[r2SCAN meta-GGA] Co1 Mn1 Sn4 (I422, tetragonal): states at the Fermi level = 0.26 per eV per atom
[r2SCAN meta-GGA] thenardite-type silver sulphate: field gradient Vzz (Ag) = -7.06 ×10²¹ V/m², field gradient's asymmetry (Ag) = 0.09, field gradient Vzz (S) = -0.091 ×10²¹ V/m², field gradient's asymmetry (S) = 0.91, quadrupole coupling size (S) = 0.152 MHz, highest NQR line (S) = 0.086 MHz
[r2SCAN meta-GGA] Rh1 Sb1 Sc4 (P2_1/m, monoclinic): magnetic moment = 0.3 μB/atom
[r2SCAN meta-GGA] B10 Ca5 O30 Sn4 Ti1 (P-1, triclinic): elastic constant (C45) = -4.1 GPa, elastic constant (C46) = -8.2 GPa, elastic constant (C56) = 7.0 GPa